Calculations on orthorhombic TaWMo₄ in No. 65 (-3% (010) biaxial strain, out-of-plane dimension fixed) with DFT-HSE06 yield an average DOS within approximately ±0.2 eV of the Fermi level of 0.384 states/eV per atom, an energy relative to the unstrained structure of 67.27 meV/atom and an average in-plane normal stress (+ tensile, − compressive) of -24.09 GPa.
Calculations on La2PSb in P4/mmm with DFT-HSE06 yield an average volume per atom of 31.4 Å³/atom.
With MS1, we obtain for MgCd3S3Se in Pm a directional harmonic mean hole mass ⟨1/mh*⟩⁻¹ of 0.447 m_0.
With DFT-r2SCAN, we obtain for rhombohedral CdSnAsSb in No. 160 (uniaxial [0001] strain of +1.5%) an average DOS within approximately ±0.2 eV of the Fermi level of 0.041 states/eV per atom, an energy relative to the unstrained structure of 1.458 meV/atom and a uniaxial stress σ (positive in tension) of 0.969 GPa.
Calculations on cubic MgPtCuSn in No. 216 with DFT-HSE06 yield a theoretical electronic band gap of 0.00 eV.
With DFT-r2SCAN, we obtain for trigonal NaK₂I₃ in No. 164 a lowest q = 0 optical phonon frequency ν_opt (minus sign if imaginary) of 42.72 1/cm, an ε∞ (isotropic average) of 2.864, an orientationally averaged refractive index in the long-wavelength limit of 1.692 and a linear birefringence (e-ray index minus o-ray index) of 0.002.
With r²SCAN+SOC, we obtain for Mo2NiB2 in Immm an average DOS within approximately ±0.2 eV of the Fermi level of 0.350 states/eV per atom.
Calculations on trigonal B₃P₂Sb in No. 156 with DFT-r2SCAN yield an a-axis length of 3.386 Å, a c-axis length of 16.62 Å, a D_calc of 4.349 g/cm3 and a mean nearest-neighbour (NN) spacing of 2.011 Å.
Calculations on Ba2Au3 in R-3m with DFT-PBEsol yield a bulk modulus K of 40 GPa.
With DFT-PBEsol, we obtain for tetragonal Cu₂GaBS₄ in No. 82 (uniaxial [100] strain of +1.5%) an energy relative to the unstrained structure of 0.981 meV/atom and a uniaxial stress σ (positive in tension) of 1.329 GPa.
With LDA+SOC, we obtain for rhombohedral Ti₃Mg₂ in No. 166 (biaxial ε∥ = -0.8%, (0001) plane) an average DOS within approximately ±0.2 eV of the Fermi level of 1.546 states/eV per atom, a maximum local spin moment of 0.630 μB and a magnitude of the largest atomic orbital magnetic moment of 0.013 μB.
With DFT-r2SCAN, we obtain for trigonal RbRhTe₂ in No. 164 (keeping the KRhTe₂ lattice) a theoretical minimum direct band gap of 1.169 eV.